First-principles data

* full-Heusler Sr2AuBi, share: 10: HSE06 with 10% exact exchange HSE06 gap at a Fock exchange fraction of 10% 0.50 eV